Q: What does hybrid DFT (HSE06) give for interstitial Si near the interface of Si4O5N2 on Si(001) (0.3 Å deep in a-Si4O5N2 from interface 1, 1 N + 3 Si bonded in charge state +2, 1 O + 2 Si bonded in charge state -2) (remark: one site in one model; a metastable level; includes a wider rearrangement of the stack; the defect moves or rebonds away from this site; not converged with the cell's size; this method missed its lab check)?
A: The transition level above valence band of Si (+2/+1) is 0.28 eV, the transition level below conduction band of Si (+2/+1) is 0.85 eV, the transition level above valence band of amorphous Si4O5N2 (+2/+1) is 2.76 eV and the transition level below conduction band of amorphous Si4O5N2 (+2/+1) is 3.24 eV.

Q: What does HISS give for nitrogen replacing a dangling-bond silicon atom back-bonded to three silicon atoms close to the Si(001)–SiO2 interface (0.8 angstroms inside the silicon from interface 2) (remark: one site in one model; one charge is only metastable; the same calculation in HSE06 missed its lab check)?
A: The transition level above valence band of Si (-1/-2) is 1.93 eV.